Calculated properties

PbZnSSe [R3m] by GGA-PBEsol → enthalpy of formation -0.46 eV atom⁻¹
zinc-blende GaP [F-43m] by GGA-PBE → ρ_calc 4.012 g/cm3, mean nearest-neighbour (NN) spacing 2.383 Å, unit-cell parameter a 5.504 Å, average distance from the Ga site to its 4 nearest neighbors 2.383 Å; vs observed: density 4.13 g/cm³ (theoretical density), a = 5.451 Å (zincblende, 298 K)